{"formula": "amorphous GaZnO_x (Ga/Zn = 1/2)", "case": "O atom (bonded to 1 Ga and 3 Zn; 3.27 Å from the defect) at an O vacancy holding two H (charge +2; as one H on metal and a hydroxyl; the missing O was bonded to 2 Ga and 1 Zn; nearest metals Ga at 1.9 Å, Ga at 1.9 Å, Ga at 2.9 Å, Zn at 3.0 Å and Zn at 3.3 Å)", "xc": "HSE06 on r2SCAN geometries", "remark": "such values missed their lab check; a learned potential made the glass", "¹⁷O quadrupole coupling constant (C_Q) [MHz]": 1.56}
{"formula": "amorphous In-Ga-Zn oxide (In:Ga:Zn = 3:1:1)", "case": "O atom (bonded to 1 In, 1 Ga and 1 Zn; 3.32 Å from the defect) at an O vacancy with one H 3.4 Å away (charge -1; as H on metal; the missing O was bonded to 2 In, 1 Ga and 1 Zn; the metals nearest to the vacant site are In at 1.9 Å, In at 1.9 Å, In at 2.5 Å, Zn at 2.5 Å and Ga at 3.3 Å)", "xc": "HSE06 on r2SCAN geometries", "remark": "such values missed their lab check; a learned potential made the glass; metals trap two of the electrons, and in HSE06 such forms are almost never as stable as charge +1", "¹⁷O quadrupole coupling constant (C_Q) [MHz]": 6.05}